Calculated properties

At the GGA-PBEsol level, ordered GaSb0.25P0.75 in P6_3mc shows a ΔH_f of -0.3 eV per atom.
At the r²SCAN level, a (001) slab of V2Mo5 intermetallic in C2/m (20.4 Å thick) shows a surface energy of 3.4 J/m2.
According to r²SCAN, Ga_B in Ir2BaBP in I4mm (1 out of 5) has a substitutional energy of -0.3 eV.
At the HSE03 level, a (100) slab of WCoNi2 intermetallic in I4/mmm (3.5 Å thick) (remark: doubtful: it includes the strain energy of another functional's geometry) shows a surface energy of 2.9 J/m2.
According to HSE, a neutral O vacancy in BaCdOPo in P63mc (32-atom cell) has a calculated largest energy gap near the Fermi level of 1.438 eV and a calculated E_LUMO − E_HOMO of 1.438 eV.
According to SevenNet-l3i5 (machine-learned potential), Sn substituting for Ge in LiNbO3-type ZnGeO3 in R3c (1 in 8) has a substitutional energy of 0.0 eV.
According to HISS, a slab cut parallel to the (010) plane of ordered AlP0.6As0.4 (~8 Å thick ({110} of the parent cubic lattice), outermost As replaced by Sb) has a calculated minimum direct energy gap of 2.227 eV.
According to HSE, Au_Ru in La5Ru2 intermetallic in P-1 (1 out of 8) has a substitutional energy of -0.7 eV.